According to r²SCAN+U, Mn₂Y₂RaO₇ [I4/mmm] has a spontaneous magnetization of 0.61 T and an electron spin polarisation at ε_F of 100 %.

At the DFT-r2SCAN level, AlTb [Pbcm] shows an absorptive part of the interband relative permittivity at 3 eV of 13 and an absorptive part of the interband relative permittivity at 5 eV of 8.0.

According to r²SCAN+U, Cs4CdNi3F12 [R-3m] has an EFG tensor eigenvalue V_zz for Cd of 2.08 ×10²¹ V/m² and an EFG asymmetry parameter η at the Cd site of 0.01.

According to r²SCAN+U, VSc₂FeO₆ [P1] has a calculated direct gap E_g^dir of 1.10 eV.

At the r²SCAN+U level, AlFeMg₃₀O₃₂ [P4/mmm] shows an EFG tensor eigenvalue V_zz for Fe of -7.67 ×10²¹ V/m², an EFG asymmetry parameter η at the Fe site of 0.58, an EFG tensor eigenvalue V_zz for Al of -3.01 ×10²¹ V/m², an EFG asymmetry parameter η at the Al site of 0.00, an Al NQCC (absolute value) of 10.7 MHz and a frequency of the uppermost Al NQR line of 3.20 MHz.

According to DFT-r2SCAN, Ga₄Ru₃Ni [Pmmm] has a C44 of 95.4 GPa, a C55 of 99.7 GPa and a C66 of 121 GPa.

According to DFT-r2SCAN, Cd₃Rh₂Gd₃ [P6̄2m] has a Gd 5d partial density of states at the Fermi level per eV per Gd atom of 0.69, a Gd 4f partial density of states at the Fermi level per eV per Gd atom of 0.025, a Rh 4d partial density of states at the Fermi level per eV per Rh atom of 0.28 and a Cd 4d partial density of states at the Fermi level per eV per Cd atom of 0.008.

At the DFT-r2SCAN level, Hf₄YN₆ [Cmcm] shows a 400–700 nm absorption cross section per volume of a sphere in water in the small-particle limit of 2.9 μm²/μm³ and a 700–1350 nm absorption cross section per volume of a sphere in water in the small-particle limit of 18 μm²/μm³.

At the r²SCAN+rVV10 level, TiKPSe₅ [C2/m] shows an electron density-of-states effective mass of 3.4 m₀, an effective DOS N_c (T = 300 K) of 1.6e+20 cm⁻³, a splitting between the lowest and second-lowest conduction bands of 0.44 eV, a valence-band hole effective mass of 1.8 m₀, a m*_DOS,h of 3.1 m₀ and an effective density of states for holes at T = 300 K of 1.4e+20 cm⁻³.

According to r²SCAN+U, Cr₂YBa₂F₁₁ [P3₂] has a formation energy relative to the convex hull of 89 meV/atom and a density of 4.79 g/cm^3.

According to DFT-r2SCAN, Sn₃Ag₄Ba₂Ge [P4̄m2] has a width of the hyperbolic frequency range of 0.00 eV and an average interband contribution to Im(ε) in the 800–2500 nm range of 27.

At the r²SCAN+rVV10 level, PaKCsBr₆ [P3̄1c] shows a closest Pa–Br contact distance of 2.81 Å, a closest K–Br contact distance of 3.27 Å and a closest Cs–Br contact distance of 3.55 Å.

According to DFT-r2SCAN, La2CrN3 [C2/c] has a calculated energy band gap of 0.00 eV.

At the DFT-r2SCAN level, PtPdZr₂ [Amm2] shows a ρλ product along the least favorable axis of 24.6 ×10⁻¹⁶ Ω m².

At the r²SCAN+U level, CrAcBaO₄ [I4mm] shows an energy offset ΔE to the next same-spin valence band of 0.00 eV.

At the r²SCAN shifted to the HSE06 gap level, IrBa₂O₅ [Pnma] shows a calculated absorption threshold measured from the band-gap energy of 0.19 eV, a direct absorption edge (α = 10 μm⁻¹) of 2.33 eV, an optical absorption coefficient for vertical transitions at a wavelength of 589 nm of 0.33 per μm and a theoretical maximum power conversion efficiency of a 0.5 μm thick solar cell from direct absorption of 17.7 %.

At the DFT-r2SCAN level, Au₈Co [I4/mmm] shows a magnitude of the spin contribution to the cobalt magnetic moment in the presence of SOC of 2.08 Bohr magnetons.

At the DFT-r2SCAN level, Ir₃HfLu₂ [P4/mmm] shows an iridium 5d occupation number per atom of 8.0 and a centre of gravity of the occupied Ir 5d states with respect to the Fermi energy of -3.19 eV.

According to r²SCAN+rVV10, Cm₂AsSe [R3̄m] has a total magnetic moment of 0.00 μB per formula unit.

According to r²SCAN+U, BaFeSe₂O₈ [P1̄] has an average QTAIM atomic volume of Ba of 24.2 Å3, an average QTAIM atomic volume of Fe of 9.6 Å3, an average QTAIM atomic volume of Se of 8.2 Å3 and an average QTAIM atomic volume of O of 14.7 Å3.

According to DFT-r2SCAN, ZnAu₂Sr [R3̄m] has a plasma frequency ω_p of 5.90 eV, a Fermi velocity v_F (rms) of 9.23 ×10⁵ m/s, a λ × ρ_0 of 14.1 ×10⁻¹⁶ Ω m², a ħω_p,min of 3.42 eV, a plasma frequency along the direction where it is highest of 6.81 eV and a ρλ product along the best axis of 11.1 ×10⁻¹⁶ Ω m².

At the r²SCAN+rVV10 level, ZrSnSe3 [Pnma] shows a G of 17.1 GPa, an elastic modulus (E) of 42.7 GPa, a Poisson coefficient of 0.25, a density of 5.47 g/cm^3, a K of 26.4 GPa and a universal anisotropy factor A_U of 1.4.

At the r²SCAN+rVV10 level, the Mössbauer hyperfine parameters of 99Ru in Bi₄RuBr₂ [C2/m] shows a ruthenium isomer shift referenced to metallic ruthenium of -0.55 mm/s, an eQV_zz(Ru) of -0.26 mm/s, an EFG tensor eigenvalue V_zz for Ru of -3.37 ×10²¹ V/m² and an EFG asymmetry parameter η at the Ru site of 0.53.

At the r²SCAN+rVV10 level, C₂H₇N₄O₅PZn [P2₁/c] shows a C44 of 17.5 GPa, a C55 of 15.1 GPa, a C66 of 23.3 GPa, a C15 of -9.0 GPa, a C25 of 3.7 GPa and a C35 of -5.7 GPa.